First-principles data

[AM05] RbMgSbCl6 (#149): mean electron effective mass = 1.35 m_e
[DFT (PBEsol)] Li2Sr2PAs (#187): mean electron effective mass = 0.42 m_e
[AM05] LiMg2AlO4 (I-42m): mean electron effective mass = 0.40 m_e
[SCAN+rVV10] Ba2AlNbO6 (#225) (remark: doubtful): mean electron effective mass = 1.05 m_e